DFT results

1. GaAlAg2Sc2 (space group Amm2, no. 38): MACE-MPA-0 (machine-learned potential) (remark: doubtful: the cell and its end members may not have kept one structure) energy of mixing from ScAgGa and ScAgAl in the P-6m2 structure -0.424 meV/atom